Simulation summary

Ge4SeS3 (space group P-1), erbium atom occupying a germanium lattice site, ordered alloy, Wyckoff position 2i, coordinated by 3 S at an average distance of 2.44 Å | HSE06 | distance from the Er atom to its nearest neighbour, S (charge +1) 2.70 Å | displacement of the Er atom from the lattice site (charge +1) 0.44 Å